Calculated properties

Calculations on SnCdCu2SeTe3 (space group Cm) (+1.5% uniaxial deformation along [010]) with LDA yield a volume of 27.7 Å³/atom. With HSE06, we obtain for KSmSe2 (space group R-3m) a volume of 31.2 Å³/atom. Calculations on the strontium calcium magnesium nitride SrCa2Mg6N6 (space group P-31m) with r2SCAN yield a volume of 13.5 Å³/atom. With rVV10, we obtain for RhClBr2 (space group C2/m) a volume of 25.3 Å³/atom.